formula; symmetry; system; theory; remark; result
elemental silicon (Si); -; pair made of Ge on a lattice site and N on a lattice site (GeSi–NSi), total magnetic moment 0 μB for q = +1 and 1 μB for q = 0; DD-r2SCAN; -; "configuration coordinate displacement ΔQ for the +1/0 transition 3.92 amu^½ Å; largest atomic displacement between the +1 and 0 charge states 0.46 Å"
gallium monoarsenide (GaAs); -; substitutional Cu impurity at the Ga site (CuGa), total magnetic moment 1 μB for q = -1 and 0 μB for q = -2; HSE06; -; "configuration coordinate displacement ΔQ for the -1/-2 transition 1.94 amu^½ Å; largest atomic displacement between the -1 and -2 charge states 0.07 Å"
interstitial-type Cl defect near the boundary of non-crystalline HfO₂ on non-crystalline InGaZn₄O₇; -; 3.2 Å into the amorphous InGaZn4O7 from interface 2, bonded to 3 Hf + 1 In + 1 Zn at charge +3, bonded to 2 Zn at charge -1; HSE06; "one site in one model; the glass itself may hold the carrier; not converged with the cell's size; this method missed its lab check; includes rebonding"; configuration coordinate displacement ΔQ for the +1/-1 transition 17.0 amu^½ Å
zinc monoxide (ZnO); -; pair made of a substitutional S impurity at the O site and an O vacancy (SO–VO), total magnetization (μB): 0 for q = +2, 1 for q = +1, metastable minimum for q = +1; r²SCAN; one charge is never the lowest (negative U); "configuration coordinate displacement ΔQ for the +2/+1 transition 7.24 amu^½ Å; largest atomic displacement between the +2 and +1 charge states 0.49 Å"
an In vacancy near the interface of Al2O3 on In-terminated InP(001); -; 1.2 Å into the InP from interface 1, the upper cation-terminated (001) face of InP against Al2O3, at a site bonded to 2 O + 2 P; HSE06; "one site in one model; the defect moves or rebonds away from this site; includes a wider rearrangement of the stack; not converged with the cell's size; a charge may be bound only by the small cell; this method missed its lab check; includes rebonding"; configuration coordinate displacement ΔQ for the +3/+1 transition 26.7 amu^½ Å
2H-tungsten(IV) sulfide; -; W vacancy (VW), total magnetic moment 2 μB for q = -2 and 1 μB for q = -3; HSE06; "the spin is unsure; an unsure charge correction"; "configuration coordinate displacement ΔQ for the -2/-3 transition 1.43 amu^½ Å; largest atomic displacement between the -2 and -3 charge states 0.06 Å"
monoclinic hafnium(IV) oxide; -; pair made of a substitutional Lu impurity at the Hf site and a substitutional Lu impurity at the Hf site (LuHf–LuHf), total magnetization (μB): 1 for q = -1, 0 for q = -2, metastable minimum for q = -1; DD-r2SCAN; "one charge is never the lowest (negative U); the pair isn't bound at some charges"; "configuration coordinate displacement ΔQ for the -1/-2 transition 3.62 amu^½ Å; largest atomic displacement between the -1 and -2 charge states 0.17 Å"
beta-Ga2O3; C2/m; Sr on Ga's site, on the Ga site with 6 O neighbours at a mean 2.00 Å, net spin 2 μB at charge +1 and 1 μB at charge 0, in a metastable form at charge 0; HISS; the same atoms are lower as another defect; "configuration coordinate displacement ΔQ for the +1/0 transition 3.08 amu^½ Å; largest atomic displacement between the +1 and 0 charge states 0.25 Å"
hafnium zirconate (HfZrO₄); Pc; substitutional Ta impurity at the Hf site (TaHf), total magnetic moment 2 μB for q = -1 and 1 μB for q = -2; DD-r2SCAN; one charge is never the lowest (negative U); "configuration coordinate displacement ΔQ for the -1/-2 transition 8.38 amu^½ Å; largest atomic displacement between the -1 and -2 charge states 0.53 Å"
gallium monophosphide (GaP); -; P vacancy (VP), total magnetic moment 0 μB for q = +3 and 1 μB for q = +2; HSE06; one charge is never the lowest (negative U); "configuration coordinate displacement ΔQ for the +3/+2 transition 4.43 amu^½ Å; largest atomic displacement between the +3 and +2 charge states 0.26 Å"
α-quartz silicon(IV) oxide; -; pair made of a substitutional B impurity at the Si site and a substitutional P impurity at the Si site (BSi–PSi), total magnetization (μB): 1 for q = -1, 0 for q = -2, metastable minimum for q = -1; HISS; "one charge is never the lowest (negative U); the pair isn't bound at some charges"; "configuration coordinate displacement ΔQ for the -1/-2 transition 7.96 amu^½ Å; largest atomic displacement between the -1 and -2 charge states 1.35 Å"
rutile titanium(IV) oxide; -; substitutional Os impurity at the Ti site (OsTi), total magnetic moment 2 μB for q = +2 and 3 μB for q = +1; r²SCAN; depends on the cell's size; "configuration coordinate displacement ΔQ for the +2/+1 transition 1.25 amu^½ Å; largest atomic displacement between the +2 and +1 charge states 0.07 Å"
interstitial C near the interface of amorphous HfO2 on amorphous In3GaZn2O8; -; 0.9 Å into the amorphous In3GaZn2O8 from interface 2, bonded to 3 O at charge +4, bonded to 1 In + 2 O at charge +2; HSE06; "one site in one model; a metastable level; the glass itself may hold the carrier; includes a wider rearrangement of the stack; not converged with the cell's size; this method missed its lab check; includes rebonding"; configuration coordinate displacement ΔQ for the +3/+2 transition 36.6 amu^½ Å
cubic diamond (carbon); -; Ti on a lattice site (TiC), total magnetic moment 1 μB for q = +1 and 0 μB for q = 0; DD-r2SCAN; -; "configuration coordinate displacement ΔQ for the +1/0 transition 0.67 amu^½ Å; largest atomic displacement between the +1 and 0 charge states 0.12 Å"
interstitial Cl near the interface of amorphous Al2O3 on amorphous InGa3Zn2O8; -; 1.3 Å into the amorphous InGa3Zn2O8 from interface 2, bonded to 1 Ga + 1 In + 1 Zn at charge +1, bonded to 1 Ga + 1 Zn at charge -1; HSE06; "one site in one model; a metastable level; the glass itself may hold the carrier; includes a wider rearrangement of the stack; involves a charge at which the stack's own anions bond to each other; the defect moves or rebonds away from this site; not converged with the cell's size; this method missed its lab check; includes rebonding"; configuration coordinate displacement ΔQ for the +1/0 transition 12.6 amu^½ Å
bixbyite diindium trioxide; -; pair made of a substitutional N impurity at the O site and an interstitial H atom (N_O–Hᵢ), total magnetization (μB): 1 for q = +1, 0 for q = 0, metastable minimum for q = 0; HSE06; one charge is never the lowest (negative U); "configuration coordinate displacement ΔQ for the +1/0 transition 2.77 amu^½ Å; largest atomic displacement between the +1 and 0 charge states 0.24 Å"
interstitial H near the interface of Al2SiO5 on GaN(0001); -; 2.5 Å into the amorphous Al2SiO5 from interface 1, the Ga face, (0001), of GaN against Al2SiO5, bonded to 1 O at charge +1, bonded to 1 Al + 1 Si at charge -1; HSE06; "one site in one model; one charge is only metastable; this method missed its lab check; includes rebonding"; configuration coordinate displacement ΔQ for the +1/0 transition 4.2 amu^½ Å
gallium mononitride (GaN); -; pair made of a substitutional Sn impurity at the Ga site and an interstitial H atom (Sn_Ga–Hᵢ), total magnetization (μB): 1 for q = +1, 0 for q = 0, metastable minimum for q = +1; DD-r2SCAN; one charge is never the lowest (negative U); "configuration coordinate displacement ΔQ for the +1/0 transition 2.03 amu^½ Å; largest atomic displacement between the +1 and 0 charge states 0.28 Å"
interstitial-type O defect near the boundary of non-crystalline HfO₂ on non-crystalline InGaZnO₄; -; 3.2 Å into the amorphous HfO2 from interface 2, bonded to 1 Hf + 1 O at charge +2, bonded to 1 Ga + 2 In + 1 Zn at charge -2; HSE06; "one site in one model; the defect moves or rebonds away from this site; not converged with the cell's size; its depth differs with its charge; this method missed its lab check; includes rebonding"; configuration coordinate displacement ΔQ for the +2/0 transition 23.7 amu^½ Å
tetragonal strontium titanium trioxide; -; substitutional Ag impurity at the Ti site (AgTi), total magnetic moment 1 μB for q = -2 and 0 μB for q = -3; HISS; "depends on the cell's size; may include a distortion of the host itself"; "configuration coordinate displacement ΔQ for the -2/-3 transition 4.11 amu^½ Å; largest atomic displacement between the -2 and -3 charge states 0.30 Å"
beta-carborundum; -; interstitial Si (Siᵢ), total magnetic moment 1 μB for q = +1 and 0 μB for q = 0; HISS; one charge is never the lowest (negative U); "configuration coordinate displacement ΔQ for the +1/0 transition 0.73 amu^½ Å; largest atomic displacement between the +1 and 0 charge states 0.06 Å"
interstitial H near the interface of Al2O3 on cation-terminated In0.5Ga0.5As(001); -; 0.4 Å into the amorphous Al2O3 from interface 1, the upper cation-terminated (001) face of In0.5Ga0.5As against Al2O3, bonded to 1 O at charge +1, bonded to 1 In at charge -1; HSE06; "one site in one model; one charge is only metastable; includes a wider rearrangement of the stack; not converged with the cell's size; this method missed its lab check; includes rebonding"; configuration coordinate displacement ΔQ for the +1/-1 transition 18.7 amu^½ Å
C on Si's site near the interface of SiO2 on 4H-SiC(1-100); -; 0.3 Å into the amorphous SiO2 from interface 1, at a site bonded to 1 C + 3 O; HSE06; "one site in one model; one charge is only metastable; this method missed its lab check; includes rebonding"; configuration coordinate displacement ΔQ for the +2/0 transition 4.0 amu^½ Å
monoclinic zirconium(IV) oxide; P2₁/c; substitutional Be impurity at the Zr site (BeZr), total magnetic moment 1 μB for q = -1 and 0 μB for q = -2; HSE06; "it has rearranged away from the named sites; one charge is never the lowest (negative U)"; "configuration coordinate displacement ΔQ for the -1/-2 transition 2.53 amu^½ Å; largest atomic displacement between the -1 and -2 charge states 0.20 Å"
rutile tin(IV) oxide; P4₂/mnm; substitutional Mn impurity at the Sn site (MnSn), total magnetic moment 4 μB for q = +1 and 3 μB for q = 0; DD-r2SCAN; -; "configuration coordinate displacement ΔQ for the +1/0 transition 2.93 amu^½ Å; largest atomic displacement between the +1 and 0 charge states 0.17 Å"
MgO; Fm-3m; Na on Mg's site, net spin 1 μB at charge 0 and 0 μB at charge -1; DD-r2SCAN; -; "configuration coordinate displacement ΔQ for the 0/-1 transition 1.55 amu^½ Å; largest atomic displacement between the 0 and -1 charge states 0.14 Å"
beta-Si3N4; P63/m; C on Si's site next to Hf on Si's site, net spin 0 μB at charge 0 and 1 μB at charge -1; r²SCAN; -; "configuration coordinate displacement ΔQ for the 0/-1 transition 1.68 amu^½ Å; largest atomic displacement between the 0 and -1 charge states 0.15 Å"
interstitial N near the interface of SiO2 on Si3N4; -; 1.7 Å into the amorphous SiO2 from interface 1, bonded to 3 Si at charge +1, bonded to 2 Si at charge -3; HSE06; "one site in one model; a metastable level; includes a wider rearrangement of the stack; the defect moves or rebonds away from this site; not converged with the cell's size; its depth differs with its charge; this method missed its lab check; includes rebonding"; configuration coordinate displacement ΔQ for the -1/-2 transition 12.1 amu^½ Å
interstitial hydrogen near the interface between Si₃N₄ and Si(111); -; Δz = 2.4 Å into Si from interface 1, 1 Si bonded in the +1 state, 1 Si in the -1 state; HSE06; "one site in one model; one charge is only metastable; this method missed its lab check; includes rebonding"; configuration coordinate displacement ΔQ for the +1/-1 transition 7.6 amu^½ Å
HfSiO4; I41/amd; Ti on Hf's site, net spin 1 μB at charge -1 and 2 μB at charge -2; DD-r2SCAN; -; "configuration coordinate displacement ΔQ for the -1/-2 transition 2.20 amu^½ Å; largest atomic displacement between the -1 and -2 charge states 0.27 Å"
cadmium(II) telluride (CdTe); -; substitutional Cr impurity at the Cd site (CrCd), total magnetic moment 4 μB for q = 0 and 5 μB for q = -1; r²SCAN; -; "configuration coordinate displacement ΔQ for the 0/-1 transition 4.97 amu^½ Å; largest atomic displacement between the 0 and -1 charge states 0.13 Å"
alpha-aluminum(III) oxide; -; interstitial Ni atom (Niᵢ), total magnetic moment 0 μB for q = 0 and 1 μB for q = -1; DD-r2SCAN; one charge is never the lowest (negative U); "configuration coordinate displacement ΔQ for the 0/-1 transition 4.18 amu^½ Å; largest atomic displacement between the 0 and -1 charge states 0.55 Å"